Computed values

Ca2PtPuO6 (space group C2/m) was studied in r2SCAN+U, where its local magnetic moment on Pt equals -0.12 Bohr magnetons and its local magnetic moment on Pu equals 2.16 Bohr magnetons.

Within DFT-r2SCAN, Hf3PdAl3Ge2 (space group P-62m, #189) is found to have an optical dielectric constant (real part, 633 nm) of 6.1 and an imaginary part of the dielectric constant at a wavelength of 633 nm of 23.

Within DFT-r2SCAN, CsCuTc2O8 (space group P-3) is found to have a hull distance of 9 meV atom⁻¹, a cohesive energy of the solid of 4.88 eV/atom and a ρ_calc of 4.09 g/cm^3.

K10SrSi12 (space group I-43m, #217) was studied in DFT-r2SCAN, where its formation energy from the elements equals -0.07 eV/atom.

Lu2Ir3Si5 (space group Ibam) was studied in DFT-r2SCAN, where its plasma frequency ωp equals 2.58 eV, its rms Fermi velocity ⟨v_F²⟩^(1/2) equals 3.69 ×10⁵ m/s, its resistivity–mean free path product (ρλ) equals 29.3 ×10⁻¹⁶ Ω m², its lowest plasma frequency ωp equals 2.35 eV, its Drude plasma energy (maximum over directions) equals 2.94 eV and its resistivity scaling figure of merit ρλ for the best axis equals 24.3 ×10⁻¹⁶ Ω m².

Within DFT-r2SCAN, Zn6InGa2 (space group P4/mmm, #123) is found to have a compression modulus of 69 GPa.

BaCu2Ga3 (space group Cmcm, #63) was studied in DFT-r2SCAN, where its ε2^inter(0.5 eV) equals 35, its ε2^inter(0.75 eV) equals 20, its ε2^inter(1 eV) equals 25, its ε2^inter(1.25 eV) equals 42, its ε2^inter(1.5 eV) equals 38 and its ε2^inter(2 eV) equals 26.

Fr2GeB4O9 (space group C2, #5) was studied in r2SCAN shifted to the HSE06 gap, where its refractive index along the b axis at 589 nm equals 1.63, its 589 nm index of refraction with vibration direction approximately normal to (100) equals 1.64 and its refractive index at 589 nm at 3° to the c axis equals 1.66.

CoMoO4Cl (space group P4/nmm, #129) was studied in DFT-HSE06, where its largest absolute integrated magnetization in any Co atomic sphere equals 3.01 Bohr magnetons and its largest absolute integrated magnetization in any Cl atomic sphere equals 0.21 Bohr magnetons.

Within DFT-r2SCAN, Sc2Ir5Sn (space group Pbam, #55) is found to have a ρλ along the worst axis of 30.7 ×10⁻¹⁶ Ω m².

Within r2SCAN+rVV10, C10H16CaCuO10 (space group P-1, #2) is found to have an elastic modulus c11 of 31.7 GPa, an elastic modulus c12 of 7.3 GPa, an elastic modulus c13 of 14.2 GPa, an elastic modulus c22 of 43.9 GPa, an elastic modulus c23 of 21.7 GPa and an elastic modulus c33 of 47.0 GPa.

dibarium silicide (space group Pnma, #62) was studied in DFT-r2SCAN, where its conduction-band effective mass equals 0.32 m0.

Within r2SCAN+rVV10, Ag6BiCl12 (space group R-3, #148) is found to have a plasma frequency ωp of 0.79 eV, an rms Fermi velocity ⟨v_F²⟩^(1/2) of 1.06 ×10⁵ m/s, a resistivity–mean free path product (ρλ) of 94.0 ×10⁻¹⁶ Ω m², a lowest plasma frequency ωp of 0.70 eV, a Drude plasma energy (maximum over directions) of 0.83 eV and a resistivity scaling figure of merit ρλ for the best axis of 86.3 ×10⁻¹⁶ Ω m².

Eu2Mn5Al12 (space group R-3m, #166) was studied in DFT-r2SCAN, where its local magnetic moment on Eu equals 6.79 Bohr magnetons.

Within r2SCAN+rVV10, FrLuTe4 (space group P4/nbm, #125) is found to have a cell volume per atom of 36.7 Å³/atom.

Ca2CrO3(PO4) (space group Cm, #8) was studied in r2SCAN+U, where its chromium 3d occupation number per atom equals 3.9, its centre of gravity of the occupied Cr 3d states with respect to the top of the valence band equals -4.82 eV, its phosphorus 3p occupation number per atom equals 1.0, its centre of gravity of the occupied P 3p states with respect to the top of the valence band equals -6.20 eV, its oxygen 2p occupation number per atom equals 5.0 and its centre of gravity of the occupied O 2p states with respect to the top of the valence band equals -3.87 eV.

Within DFT-r2SCAN, Ti2CrIr2AgAl2 (space group P-4m2, #115) is found to have an average Bader volume per Ti atom of 9.3 Å3, an average Bader volume per Cr atom of 13.4 Å3, an average Bader volume per Ir atom of 26.7 Å3, an average Bader volume per Ag atom of 17.6 Å3 and an average Bader volume per Al atom of 6.6 Å3.

BaZn2Hf2O7 (space group I4/mmm, #139) was studied in DFT-r2SCAN, where its me* (∥ ab) equals 0.43 m0 and its c-axis electron effective mass equals 0.53 m0.

Within DFT-r2SCAN, Au2ZnAl2 (space group Pmmn, #59) is found to have an elastic shear modulus of 37.8 GPa, a Young modulus of 102 GPa, a transverse contraction ratio of 0.35, a ρ_calc of 9.91 g/cm^3, a bulk modulus of elasticity of 117 GPa and an AU of 1.1.

Within r2SCAN+rVV10, SbF4 (space group P21/c, #14) is found to have a formation energy from the elements of -2.50 eV/atom.

Within DFT-r2SCAN, ternesite (calcium sulphosilicate) is found to have a conduction-band effective mass of 0.58 m0.

Within DFT-r2SCAN, SrZrN2 (space group R-3m, #166) is found to have a bulk-to-shear modulus ratio of 1.39, a longitudinal sound velocity vL of 7.35 km/s, a transverse wave speed cT of 4.45 km/s, an average sound velocity of 4.92 km/s, a Debye temp. of 600 K and a minimum lattice thermal conductivity of 1.5 W/(m K).

Within DFT-r2SCAN, ScRu4Ga3 (space group Pmmm, #47) is found to have an optical dielectric constant (real part, 633 nm) of 1.3 and an imaginary part of the dielectric constant at a wavelength of 633 nm of 8.7.

MnRuIr4 (space group Pmmm, #47) was studied in DFT-r2SCAN, where its elastic modulus c11 equals 626 GPa, its elastic modulus c12 equals 199 GPa, its elastic modulus c13 equals 118 GPa, its elastic modulus c22 equals 505 GPa, its elastic modulus c23 equals 214 GPa and its elastic modulus c33 equals 573 GPa.